Computed values

Calculations on trichloro(cyclopentadienyl)hafnium adsorbed on a full inhibitor layer of (dimethylamino)trimethylsilane (bound by SiMe3(NMe2) → SiC5H14N* + ½ H2; 1.9 per nm²), less one molecule per cell, on clean (0001) surface of ruthenium (1.57 nm² surface unit cell) with transition-state theory on r²SCAN+rVV10 (remark: not checked against measurements; with estimated vibrations) yield a Arrhenius activation energy of molecular desorption (250 °C) of 2.79 eV, a log10 of the prefactor of molecular desorption in s⁻¹ (250 °C) of 19.1, a log10 of the rate constant of molecular desorption in s⁻¹ (150 °C) of -14.2, a log10 of the rate constant of molecular desorption in s⁻¹ (250 °C) of -7.8 and a log10 of the rate constant of molecular desorption in s⁻¹ (350 °C) of -3.5.